Computed values

With r2SCAN+rVV10, we obtain for ZrCl<sub>4</sub> on θ = 0.5 ML O (threefold hollows, 2×1) on W(110) (0.88 intact molecules per nm²) (remark: at best metastable, as a reacted form is lower in r2SCAN+rVV10) a shortest bond from adsorbate Cl to surface W of 2.54 Å, a shortest bond from adsorbate Zr to surface O of 2.11 Å and a largest change in Zr-Cl bond length on adsorption of 0.401 Å.